First-principles data

RPBE-D3//r²SCAN+rVV10 predicts that trimethylsiloxy-functionalized α-cristobalite SiO2(101) (2.4 OSiMe3 and 2.4 OH per nm²) with adsorbed TaF5 (coverage 0.61 × 10¹⁴ cm⁻², molecular state) (remark: not checked against measurements; distant slab atoms move, so it may depend on the cell's size; one of several forms of this termination; counts from the monomer, though the vapour can be largely dimers) has an adsorption energy (negative if bound) of -0.78 eV.